Crystal  System  Method  Remark  Electron affinity [eV]
ordered SnS₀.₅Se₁.₅  two-dimensional structure  PBE  doubtful  5.37
Sc₃SbSe₆  two-dimensional structure  LDA  doubtful  5.32
Bi₂Te₃  two-dimensional structure, strained +2% along both in-plane axes  PBEsol  -  4.74
MoO₃  two-dimensional structure, strained +1.5% along both in-plane axes  PBE+SOC  -  6.43
Bi₅SbSe₉  two-dimensional structure  PBEsol  -  5.06
Mg2SiSe6S  sheet, -1.5% biaxial strain in its plane  PBE  doubtful: the cells may differ in a second way, such as a distortion that only some of them made, so their differences needn't come from the stated change  5.06
SnSe₂  two-dimensional structure, constrained to the ZrSe₂ lattice  r2SCAN  -  5.19
SnS2  sheet  r2SCAN  -  5.15
SnPbSSe  sheet  HSE06@PBE  doubtful  2.56
Sb₂Se₃  two-dimensional structure, strained -1% along both in-plane axes  PBE  -  4.38
Sn₂VS₄Se₂  two-dimensional structure  r2SCAN  doubtful  6.02
PtS₂  two-dimensional structure  HSE06@PBE  -  4.33
ordered SnS₀.₅Se₀.₅  two-dimensional structure, uniaxial Δa/a_0 = +1.2%, with a the shortest lattice vector  HSE06@PBE  -  3.30
Sc2BiSbSe4Te2  sheet, -2% biaxial strain in its plane  PBEsol  doubtful  3.29
CdBrI  two-dimensional structure, strained -0.8% along both in-plane axes  WC  doubtful  3.72
ordered In₀.₇₅Ga₀.₂₅Se  two-dimensional structure, strained +4% along both in-plane axes  PBE  -  4.73
Sb₂S₃  two-dimensional structure, strained +2% along both in-plane axes  HSE06  -  4.66
MoSe₂  two-dimensional structure, constrained to the MoS₂ lattice  r²SCAN+rVV10+SOC  -  3.84
BiSbSe₃  two-dimensional structure, strained +1.2% along both in-plane axes  PBE  -  5.24
CoCl₂  two-dimensional structure, uniaxial strain ε_yy = +1%, y in-plane and ⊥ shortest lattice vector  PBE+U  -  4.81
GaTe  two-dimensional structure  MS2  -  3.76
ordered In₀.₅Ga₀.₅NbS₂Se₂  two-dimensional structure  PW91  doubtful  5.39
ZrSSe  two-dimensional structure, strained +2% along both in-plane axes  HSE06  doubtful  4.88
SnSSe  two-dimensional structure  HSE06@PBE  doubtful  4.92